Calculated properties

## the aqueous cleavage of the Ge-O bond of Ge(OH)F2-OGe(OH)3 (a cluster model of GeO2) by H3PO4, 3 further explicit waters, etchant at 1 mol/L, associative path
r²SCAN-D4/SMD//B3LYP-D4 results
remark: this method missed its lab check
relative Gibbs energy of intermediate 4 (adduct, 25 °C, separated reactants taken as zero): -20.1 kJ/mol

## aqueous Si-O scission with H3PO4 as the etching species (SiF3-OSiH3 cluster for SiO2), 1 further explicit water, etchant at 1 mol/L, associative path
DLPNO-CCSD(T)/CBS//B3LYP-D4 plus ωB97M-V/SMD solvation results
remark: this method missed its lab check
relative Gibbs energy of intermediate 4 (adduct, 25 °C, separated reactants taken as zero): 59.5 kJ/mol
free-energy difference at 25 °C (fifth transition state, with Si–O cleavage, minus separated reactants): 70.7 kJ/mol
Gibbs free energy change from the separated reactants to the product complex at 25 °C: 41.9 kJ/mol

## aqueous-phase Si–O bond scission in the SiO2 model cluster Si(OSiH3)2F-OSiH3 by H2O with the assistance of F⁻, 3 further explicit waters, etchant at 1 mol/L, associative path
r²SCAN-D4/SMD//B3LYP-D4 results
remark: this method missed its lab check
relative Gibbs energy of intermediate 4 (adduct, 25 °C, separated reactants taken as zero): 34.0 kJ/mol
Gibbs free energy of the fourth transition state (Si-O bond cleavage) relative to the separated reactants at 25 °C: 42.6 kJ/mol